low-density a-InGaZnO4 (ρ = 5.24 g/cm³), hydroxyl's O at interstitial H (charge -1; with two electrons trapped on metals) / DFT-r2SCAN (remark: such values missed their lab check; a learned potential made the glass; some sites may ionize in a larger cell; some sites aren't minima in HSE06; most sites include a lasting rearrangement of the glass; most sites are probably less stable than at charge +1) / mean abs(C_Q) of ¹⁷O over 32 sites 6.10 MHz / minimum absolute nuclear quadrupole coupling constant C_Q of oxygen-17 among 32 sites 3.94 MHz / ¹⁷O NMR quadrupolar coupling magnitude abs(C_Q), highest of 32 sites 7.43 MHz / variability (1 SD) in the magnitude of the ¹⁷O QCC (C_Q) across 32 sites 0.91 MHz / site-averaged magnitude of C_Q for ¹⁷O coordinated to 1 Ga and 1 Zn (3 sites) 6.79 MHz / site-averaged magnitude of C_Q for ¹⁷O coordinated to 2 In and 1 Zn (6 sites) 6.31 MHz